First-principles data

PBE run on RbReO4 in I41/a finished: lattice constant a = 5.997 Å, lattice constant c = 13.49 Å, density = 4.596 g/cm³, mean distance to the nearest neighbour = 1.950 Å [measured: a = 5.805, c = 13.17 Å (scheelite type), density 4.99 g/cm³ (H0_4)]
PBEsol run on MnFe2Ni9 in P4/mmm, No. 123, (001) plane strained biaxially by +1.5% finished: lattice constant a = 3.549 Å, lattice constant c = 10.31 Å, density = 8.886 g/cm³, mean distance to the nearest neighbour = 2.459 Å, shortest distance from Mn to its first shell of neighbours = 2.495 Å, longest distance from Mn to its first shell of neighbours = 2.509 Å
PBEsol run on Cr3SnO8 in C2/m, No. 12, at p = 9 GPa finished: lattice constant a = 8.719 Å, lattice constant b = 5.929 Å, lattice constant c = 4.481 Å, density = 5.774 g/cm³, mean distance to the nearest neighbour = 1.877 Å, shortest distance from Sn to its first shell of neighbours = 2.001 Å
PBEsol run on Mn3Cu3ZnAl5 in P4mm finished: lattice constant a = 2.775 Å, lattice constant c = 19.80 Å, density = 6.053 g/cm³, mean distance to the nearest neighbour = 2.555 Å, shortest distance from Mn to its first shell of neighbours = 2.542 Å, longest distance from Mn to its first shell of neighbours = 2.775 Å
PBEsol run on Ag3Cu5O4 in Cm, No. 8, (001) plane strained biaxially by +1.5% finished: lattice constant a = 6.377 Å, lattice constant b = 6.065 Å, lattice constant c = 8.937 Å, density = 6.887 g/cm³, mean distance to the nearest neighbour = 1.887 Å, shortest distance from Ag to its first shell of neighbours = 2.073 Å
PBE+U run on MgCo2SnO6 in Amm2, No. 38 finished: lattice constant a = 3.186 Å, lattice constant b = 7.489 Å, lattice constant c = 9.685 Å
PBE run on δ-WC, (0001) plane strained biaxially by +0.5% finished: lattice constant a = 2.939 Å, lattice constant c = 2.845 Å, density = 15.28 g/cm³, mean distance to the nearest neighbour = 2.214 Å, shortest distance from W to its first shell of neighbours = 2.214 Å, longest distance from W to its first shell of neighbours = 2.214 Å [measured: unstrained WC (P-6m2): density 15.7 g/cm³ (pore-free); unstrained WC (hexagonal, P-6m2): a = 2.916, c = 2.844 Å]
PBE+U run on ErGdAl6 in R3m, No. 160 finished: lattice constant a = 6.194 Å, lattice constant c = 42.36 Å
PBEsol run on MnTe in P63/mmc, +2% biaxial strain in the (0001) plane finished: lattice constant a = 4.050 Å, density = 7.007 g/cm³, mean distance to the nearest neighbour = 2.790 Å, shortest distance from Mn to its first shell of neighbours = 2.790 Å, strain normal to the (0001) plane = -1.614 % [measured: unstrained MnTe (NiAs type, P63/mmc): a = 4.12, c = 6.7 Å (composition may deviate from nominal); unstrained MnTe (α, NiAs type, P63/mmc): density 6.14 g/cm³ (from older lattice constants, X-ray lattice constants)]
r2SCAN run on BaHfTi2O7 in Imma, No. 74, at p = 4 GPa finished: lattice constant a = 6.852 Å, lattice constant b = 7.345 Å, lattice constant c = 10.54 Å, density = 6.557 g/cm³, mean distance to the nearest neighbour = 2.004 Å, shortest distance from Ti to its first shell of neighbours = 1.814 Å
PBE run on GaAlN2 in P3m1, +0.75% biaxial strain in the (0001) plane finished: lattice constant a = 3.196 Å, lattice constant c = 5.129 Å, density = 4.563 g/cm³, mean distance to the nearest neighbour = 1.929 Å, shortest distance from Al to its first shell of neighbours = 1.912 Å, longest distance from Al to its first shell of neighbours = 1.931 Å
PBEsol run on CuAl3 in C2/m, No. 12 finished: lattice constant a = 8.982 Å, lattice constant b = 2.800 Å, lattice constant c = 4.781 Å, density = 4.070 g/cm³, mean distance to the nearest neighbour = 2.651 Å, β of the conventional cell = 101.3 °
PBEsol run on Si3C in R3m, No. 160, at p = 15 GPa finished: lattice constant a = 3.134 Å, density = 3.138 g/cm³, mean distance to the nearest neighbour = 1.961 Å, shortest distance from Si to its first shell of neighbours = 1.861 Å, longest distance from Si to its first shell of neighbours = 2.276 Å, change in volume = -10.26 %
PBE run on Sn2CGe in R3m, No. 160 finished: lattice constant a = 3.967 Å, lattice constant c = 20.11 Å, density = 5.853 g/cm³, mean distance to the nearest neighbour = 2.348 Å
PBE run on RuFe4B2P in I4/mcm, No. 140 finished: lattice constant a = 5.551 Å, lattice constant c = 10.42 Å
PBEsol run on Ag6InAuS4 in R-3, No. 148 finished: lattice constant a = 6.477 Å, lattice constant c = 19.29 Å, density = 7.729 g/cm³, mean distance to the nearest neighbour = 2.548 Å